Calculated properties

| Formula | Symmetry | Method | Remark | Net moment [μB per atom] |
|---|---|---|---|---|
| Ba3La4O9 | R3 | r2SCAN | - | 0.0 |
| Pd6Au5As | Cmmm | r2SCAN | - | 0.0 |
| monoclinic Y2Ge2O7 | P2_1/c, monoclinic | r2SCAN | - | 0.0 |
| rhombohedral Ni16MgLa2 | R3m, rhombohedral | r2SCAN | - | 0.4 |
| monoclinic Pd5Li2P3 | C2/c, monoclinic | r2SCAN | - | 0.0 |
| monoclinic Hf6ScN | C2/c, monoclinic | r2SCAN | - | 0.0 |
| monoclinic TaZr2Te6 | C2/m, monoclinic | r2SCAN | - | 0.0 |
| 8H-ZnS | P63mc | r2SCAN | - | 0.0 |
| Er11Co4Al9 | Cmmm | r2SCAN | 4f moments left out; the magnetic order is undecided | 0.0 |
| Li2CaZn4 | I4/mmm | r2SCAN | - | 0.0 |
| MoSi2-type Al2Os | - | r2SCAN | - | 0.0 |
| triclinic Y2BaSi2O7F2 | P-1, triclinic | r2SCAN | - | 0.0 |
| rhombohedral Sc5C | R-3m, rhombohedral | r2SCAN | the magnetic order is undecided | 0.4 |
| In4Bi3Sb | P-43m | r²SCAN+rVV10 | - | 0.0 |
| rhombohedral GaFe12Si3 | R-3m, rhombohedral | r2SCAN | - | 1.7 |
| orthorhombic AlYTe3 | Ama2, orthorhombic | r2SCAN | - | 0.0 |